crystal  case  functional  upward displacement of the NH$_2$ after 6.83 fs [angstrom]  upward displacement of the NH$_2$ after 14.23 fs [angstrom]  upward displacement of the NH$_2$ after 22.91 fs [angstrom]  upward displacement of the NH$_2$ after 33.41 fs [angstrom]  upward displacement of the NH$_2$ after 45.41 fs [angstrom]  upward displacement of the NH$_2$ after 60.41 fs [angstrom]
AlN(0001), with NH2 on three in four of the top Al atoms and NH3 on the rest  recoil ejection of NH2 from the surface, kick along the outward normal to the group NH2 as a whole, which has 1 N-Al bond to the surface and whose N lies 0.57 Å below the highest atom, 1.00 nm² cell at 0 K, one trajectory after a recoil of 5.31 eV  r2SCAN molecular dynamics  0.53  1.02  1.51  2.02  2.51  3.04